C21H21OP [R3] was studied in r2SCAN+rVV10, where its ⟨q_Bader⟩(C) equals -0.13 e, its ⟨q_Bader⟩(H) equals 0.06 e, its ⟨q_Bader⟩(P) equals 3.09 e and its ⟨q_Bader⟩(O) equals -1.53 e.
Cs2S2O6 [P63mc] was studied in DFT (r2SCAN), where its ⟨q_Bader⟩(Cs) equals 0.92 e, its ⟨q_Bader⟩(S) equals 3.28 e and its ⟨q_Bader⟩(O) equals -1.40 e.
Within r2SCAN+rVV10, CsCl3 [Pnma] is found to have a ⟨q_Bader⟩(Cs) of 0.88 e and a ⟨q_Bader⟩(Cl) of -0.29 e.
Within DFT (r2SCAN), chalcopyrite TlCuS2 [I-42d] is found to have a ⟨q_Bader⟩(Tl) of 0.87 e, a ⟨q_Bader⟩(Cu) of 0.56 e and a ⟨q_Bader⟩(S) of -0.72 e.